Simulation summary

A (10-10) slab of Sc4PdCu2Ga (space group R-3m) (film 4.0 angstroms in thickness) was studied in GAM, where its calculated electronic band gap equals 0.00 eV.
A (110) slab of VCrIrSi (space group F-43m) (film 4.1 angstroms in thickness) was studied in v2-sregTM (remark: doubtful), where its average DOS within approximately ±0.2 eV of the Fermi level equals 0.671 states/eV per atom, its spin polarisation in the vicinity of the Fermi level equals -22.28 % and its maximum local spin moment equals 2.540 μ_B.
IrNi2Sb6 (space group P-31m) was studied in HSE06 hybrid DFT, where its average DOS within approximately ±0.4 eV of the Fermi level equals 0.236 states/eV per atom.
RuOsTe4 (space group P2/m) was studied in r2SCAN+SOC, where its m_e* equals 0.72 mₑ.
Within r2SCAN+rVV10, a (10-10) slab of FrMnBr3 (space group P6_3/mmc) (film 19.8 angstroms in thickness) (remark: not the ground state; doubtful: it includes the strain energy of another functional's geometry) is found to have a surface energy σ of 0.18 J/m^2.
Within SG4, Rb2TeSe2 (space group Cmc21) is found to have a m_e* of 0.56 mₑ.
Within DFT (PBEsol), K substituting for Cs in CsLiCdTe2 (space group I-4m2) (1 in 9) is found to have a ΔE_sub of 0.34 eV.
Within r2SCAN+SOC, a neutral N vacancy (site 2 of 2) in Sc4InN3 (space group P63/mmc) (48-atom cell) is found to have an average DOS within approximately ±0.4 eV of the Fermi level of 0.295 states/eV per atom.
Be2Mg4TeSe2S3 (space group Cm) was studied in DFT (PBEsol), where its harmonic mean of the directional hole effective masses equals 0.497 mₑ and its ΔE_mix vs. Cm BeMg2Te2Se and Cm BeMg2SeS2 equals 53.68 meV atom⁻¹.
SrCaPtAl (space group R3m) was studied in r2SCAN+SOC, where its atomic volume equals 31.7 Å3/atom.
Ga6P5Sb (space group Cm) was studied in DFT-LDA (remark: doubtful), where its m_e* equals 0.24 mₑ.
A (100) slab of hafnium germanate (HfGeO4) (space group P-42_1m) (film 6.9 angstroms in thickness) was studied in r2SCAN meta-GGA, where its surface energy σ equals 1.22 J/m^2.